Calculated properties

[RPBE//PBE0-D3(BJ)] gas-phase reaction Al(Me-amd)Cl2 → Al(CH3)Cl2 + CH3NCNCH3, Me-amd: N,N'-dimethylacetamidinate (remark: the same calculation in ωB97M-V missed its lab check on main-group barriers; a bond opens before this saddle, over an unknown barrier): ΔH‡ at 298 K for one step = 218.8 kJ/mol
[PBE0-D3(BJ)//ωB97X-D3(BJ)] the gas-phase oxidative addition Pt(CH3)2(cod) + Si2H6 → Pt(SiH3)2(CH3)2(cod), cod: 1,5-cyclooctadiene (remark: the same calculation in ωB97M-V missed its lab check on activation energies): enthalpy of activation at 298 K (singlet pathway, from separated reactants) = 66.2 kJ/mol
[PBE0-D3(BJ)//ωB97X-D3(BJ)] the gas-phase ligand exchange VOCl3 + Al(CH3)3 → VO(CH3)Cl2 + Al(CH3)2Cl (remark: not checked against measurements): enthalpy of activation at 298 K (singlet pathway, from separated reactants) = -29.4 kJ/mol
[RPBE//PBE0-D3(BJ)] gas-phase reaction Al(N(CH3)2)2(MeCp) → AlH(N(CH3)2)2 + cyclo[C(CH2)CHCHCHCH] (remark: the same calculation in ωB97M-V missed its lab check on main-group barriers; a bond opens before this saddle, over an unknown barrier): ΔH‡ at 298 K for one step = 172.8 kJ/mol
[PBE0-D3(BJ)//ωB97X-D3(BJ)] TaF5 + HI → TaF4I + HF (gas-phase protonolysis) (remark: the same calculation in ωB97M-V missed its lab check on activation energies; the saddle lies below the separated products): enthalpy of activation at 298 K (singlet pathway, from separated reactants) = 29.2 kJ/mol
[ωB97M(2)//PBE0-D3(BJ)] gas-phase reaction NH2CH2CH2NH2 → CH2CHNH2 + NH3 (remark: the same calculation in ωB97M-V missed its lab check on main-group barriers): ΔH‡ at 298 K for one step = 301.4 kJ/mol
[PBE0-D3(BJ)//ωB97X-D3(BJ)] GeH4 + HCOOH → GeH3OCHO + H2 (gas-phase protonolysis) (remark: the same calculation in ωB97M-V missed its lab check on activation energies): enthalpy of activation at 298 K (singlet pathway, from separated reactants) = 141.0 kJ/mol
[ωB97M-V//PBE0-D3(BJ)] gas-phase reaction ZrCp(NMe2)3 + NH3 → Zr(NH2)(NMe2)3 + CpH (remark: not checked against measurements; the barrier from the reactants' complex may be much higher): single-step enthalpy barrier at 298 K from separated reactants = 131.6 kJ/mol, activation Gibbs energy ΔG‡ at 298 K and 1 bar for a single step, with separated reactants as the zero of energy = 175 kJ/mol, activation Gibbs energy ΔG‡ at 500 K and 1 bar for a single step, with separated reactants as the zero of energy = 206 kJ/mol, activation Gibbs energy ΔG‡ at 700 K and 1 bar for a single step, with separated reactants as the zero of energy = 237 kJ/mol